Computed values

ferroelectric lithium metatantalate, p-type carriers
functional: PBEsol on HSE06 bands + SOC
total density-of-states effective mass at room temperature: 4.5 m₀
effective density of states (300 K): 24 ×10¹⁹ per cm³
modeled Seebeck coefficient at a carrier concentration of 1 × 10¹⁸ cm⁻³ and 300 K: 640 μV K⁻¹
calculated maximum power factor S²σ at room temperature: 6.1 μW/(cm K²)
optical dielectric constant: 4.30
low-frequency dielectric constant ε(0): 37.4

wurtzite cadmium(II) selenide, n-type carriers
functional: PBEsol on HSE06 bands + SOC
total density-of-states effective mass at room temperature: 0.12 m₀
effective density of states (300 K): 0.098 ×10¹⁹ per cm³
modeled Seebeck coefficient at a carrier concentration of 1 × 10¹⁸ cm⁻³ and 300 K: -200 μV K⁻¹
calculated maximum power factor S²σ at room temperature: 6.8 μW/(cm K²)
optical dielectric constant: 6.30
low-frequency dielectric constant ε(0): 9.7

ordered ZnTe₀.₁₂₅Se₀.₈₇₅ (F4̄3m, cubic), p-type carriers
functional: PBEsol on HSE06 bands + SOC
total density-of-states effective mass at room temperature: 0.92 m₀
effective density of states (300 K): 2.2 ×10¹⁹ per cm³
modeled Seebeck coefficient at a carrier concentration of 1 × 10¹⁸ cm⁻³ and 300 K: 440 μV K⁻¹
calculated maximum power factor S²σ at room temperature: 9.2 μW/(cm K²)
optical dielectric constant: 6.40
low-frequency dielectric constant ε(0): 9.5

ordered Hf₀.₅Zr₀.₅O₂ (P1̄, triclinic), n-type carriers
functional: PBEsol on HSE06 bands
total density-of-states effective mass at room temperature: 2.0 m₀
effective density of states (300 K): 7.2 ×10¹⁹ per cm³
modeled Seebeck coefficient at a carrier concentration of 1 × 10¹⁸ cm⁻³ and 300 K: -520 μV K⁻¹
calculated maximum power factor S²σ at room temperature: 5.3 μW/(cm K²)
optical dielectric constant: 4.40
low-frequency dielectric constant ε(0): 19.7

GaAl3N4 (Cm), electrons
functional: PBEsol on HSE06 bands
total density-of-states effective mass at room temperature: 0.28 m₀
effective density of states (300 K): 0.38 ×10¹⁹ per cm³
modeled Seebeck coefficient at a carrier concentration of 1 × 10¹⁸ cm⁻³ and 300 K: -300 μV K⁻¹
calculated maximum power factor S²σ at room temperature: 19 μW/(cm K²)
optical dielectric constant: 4.30
low-frequency dielectric constant ε(0): 8.4

chalcopyrite magnesium silicon diphosphide, p-type carriers
functional: PBEsol on HSE06 bands + SOC
total density-of-states effective mass at room temperature: 0.47 m₀
effective density of states (300 K): 0.81 ×10¹⁹ per cm³
modeled Seebeck coefficient at a carrier concentration of 1 × 10¹⁸ cm⁻³ and 300 K: 350 μV K⁻¹
calculated maximum power factor S²σ at room temperature: 9.4 μW/(cm K²)
optical dielectric constant: 7.70
low-frequency dielectric constant ε(0): 10.3